First-principles data

Zr2Mo3Al (R-3m, rhombohedral) / r2SCAN+SOC / DOS near E_F (about ±0.2 eV) 0.872 states/eV per atom